Calculated properties

- anatase cell of 8 TiO2 units with 1 B and 1 Ta occupying Ti positions, relaxed to zero stress, lowest-energy configuration sampled, SG P1: r2SCAN+rVV10 (remark: not checked against measurements) lattice constant along the shortest axis 3.788 Å, second-largest lattice parameter 3.797 Å, largest lattice constant 9.489 Å, V per formula unit 34.10 Å^3, Δr_max from ideal atomic positions 1.13 Å
- bare Ir(111), Cl atom (in Cl2In; bonded to In) of reacted InCl3 (split into Cl2In (on Ir) and Cl (on Ir)), coverage 0.98 per nm²: r2SCAN on r2SCAN+rVV10 geometries (remark: other products may be lower; a charge-transfer final state, so the main line may lie higher) Q_Bader of Cl (final state, incl. core-hole charge) 0.06 e, increase in the adsorbate's Bader electron population with the core hole (an overestimate of the charge transfer) 0.75
- copper (110) surface, bare before adsorption, with 11.2 × 10¹⁴ N atoms/cm² adsorbed, reaction 1/2 N2(g) → N(surface), periodic surface cell, 0.72 nm² in area: rev-vdW-DF2//r2SCAN+rVV10 (remark: r2SCAN+rVV10 missed its lab check; a rebuilt layer, which a real surface needn't reach) ΔEr averaged over coverage from 0 to this value 0.73 eV, mean reaction energy between 8.4 nm⁻² and this coverage 1.14 eV
- gaseous MoHCl3(thf)2, thf: tetrahydrofuran: PBE0-D3(BJ) ΔE(BS singlet − triplet) 44.5 kJ mol⁻¹
- monoclinic indium gallium zinc oxide (InGaZnO4) (P2/m), Li-on-Zn substitution paired with a Si-on-Ga substitution, Ga and Zn ordered in rows, charge 0, atom: Li with 5 O at 1.95 to 2.41 Å, part of the defect: r2SCAN Li Bader charge q (ground state) 0.87 e
- initial complex formed between NbCl5 and SiF2 in the gas phase en route to the insertion product Nb(SiClF2)Cl4, spin singlet: ωB97X-D3(BJ) distance between the Nb and Cl atoms whose bond is broken in the reaction 2.47 Å, Mayer bond order of the Nb–Cl bond broken in the reaction 0.73, separation of the niobium and silicon atoms between which the reaction forms a bond 3.37 Å, MBO of the Nb–Si bond that forms in the reaction 0.05, separation of the silicon and chlorine atoms between which the reaction forms a bond 2.50 Å, MBO of the Si–Cl bond that forms in the reaction 0.46
- ZrO2 with an amorphous structure, one Ar atom, at the bottleneck in one periodic cell, closest contact 2.59 Å between Ar of the gas and O of the glass, opening centred 2.23 Å from the nearest atom of the undisturbed structure: r2SCAN on r2SCAN+rVV10 geometries (remark: not checked against measurements; a learned potential made the glass; bonds of the glass change; what the saddle joins is unconfirmed; the barrier is only a lower bound for its path) activation energy for permeation, from the gas phase to the top of the easiest path through the glass 5.51 eV, Ea for diffusion (highest transition state on the easiest route through the glass vs. the most stable site) 4.02 eV
- N on O's site in amorphous Ga-Zn oxide (Ga:Zn = 1:1), at an O site originally bonded to Ga at 1.92 Å, Ga at 1.96 Å, Zn at 2.00 Å, Zn at 2.21 Å: HSE06 (relaxed in HSE06) (remark: a learned potential made the glass; not checked against measurements, and a related check on crystals missed; the RPA puts such levels lower in energy; one site in one model) transition level ε(-/+) measured down from the CBM 1.85 eV
- polar orthorhombic (Pca21) Hf0.5Zr0.5O2 with Y on 6.25% of the cation sites and compensating vacancies on 1.56% of the O sites, (001) film at -2% biaxial strain, one quasi-random Hf15Zr15Y2O63 cell: LDA (remark: not checked against measurements) a-axis length 5.103 Å, cell length b 4.912 Å, c-axis lattice constant 5.117 Å
- Ti at the Cu(111)/Ti-terminated TiN(111) coincidence interface, one impurity atom per 0.66 nm², near-coincidence match of 4:3 surface cells, in-plane rotation 30°, misfit accommodated by straining TiN -2.4% and -2.4%: r2SCAN (remark: not checked against measurements; an idealized interface, with no sites tried inside the TiN) solute segregation energy to the lowest-energy site from a substitutional site in bulk Cu (negative if bound) -0.25 eV
- amorphous In-Ga oxide (In:Ga = 1:1), O atom (bonded to 3 In and 1 Ga; 3.16 Å from the defect) at an O vacancy holding one H (charge +1; as H on metal; the missing O was bonded to 1 In and 3 Ga; nearest metals Ga at 1.8 Å, In at 2.0 Å, Ga at 2.5 Å, Ga at 2.7 Å and Ga at 3.0 Å): LAK on r2SCAN geometries (remark: such values missed their lab check; a learned potential made the glass) C_Q (e²qQ/h) of ¹⁷O 3.46 MHz
- the gas-phase dissociative electron attachment e⁻ + InO(OH) → In(OH) + O⁻: PBE0-D3(BJ)//ωB97X-D3(BJ) (remark: not checked against measurements) thermochemical threshold at 0 K 0.88 eV
- beta-Si3N4, Ge-on-Si substitution, ground-state configuration in each charge state: HSE06 (remark: not checked against measurements) relaxation volume in charge state 0 4.1 Å^3, biaxial strain coefficient of the formation energy, (001) plane, tensile strain positive, charge state q = 0 -100 meV/%, strain sensitivity of the defect formation energy under [100] uniaxial tensile stress, signed minimum over orientations (q = 0) -33 meV/%, highest slope of formation energy vs. tensile strain among defect orientations, uniaxial stress along [100], charge 0 -23 meV/%
- the gas-phase dissociative ionization e⁻ + Nb(NtBu)(OH) → Nb(NtBu) + OH⁺ + 2 e⁻: B2GP-PLYP-D3(BJ)//ωB97X-D3(BJ) (remark: not checked against measurements; a ground state's spin is unsure) thermochemical threshold at 0 K 17.82 eV
- amorphous In-Ga oxide (In:Ga = 1:2), O atom (of a hydroxyl; neighbours Ga at 1.89 Å (which has 4 O), Ga at 2.00 Å (5 O); H at 0.973 Å; 0.97 Å from the defect) at an O vacancy holding two H (charge +2; as one H on metal and a hydroxyl; the missing O was bonded to 4 Ga; nearest metals Ga at 1.8 Å, Ga at 2.0 Å, Ga at 2.2 Å, Ga at 2.2 Å and Ga at 3.3 Å): HSE06 ΔSCF on r2SCAN geometries (remark: a learned potential made the glass; without the cell's charged background, about 0.2 eV higher per unit of positive charge) O 1s XPS binding energy shift vs. the mean over O atoms in the defect-free film 1.97 eV
- densified amorphous SiO2, one Cl2 molecule, at one cell's bottleneck, in a ring of 9 Si and 9 O atoms, centred 1.96 Å from the nearest atom of the undisturbed glass, closest contact Cl to O 2.59 Å: r2SCAN on r2SCAN+rVV10 geometries (remark: not checked against measurements; the glass is a bond-switching model; for the intact gas, which may also react with the glass) activation energy for permeation, from the gas phase to the top of the easiest path through the glass 3.07 eV, Ea for diffusion (highest transition state on the easiest route through the glass vs. the most stable site) 2.67 eV